First-principles data

Compound, System, Theory, Zn···N separation in the nascent bond [Å], Mayer bond order of the forming Zn-N bond
transition state of the gas-phase ligand exchange Sb(N(CH3)2)3 + Zn(C2H5)2 → Sb(N(CH3)2)2(C2H5) + Zn(N(CH3)2)(C2H5), singlet path, ωB97X-D3(BJ), 1.97, 0.53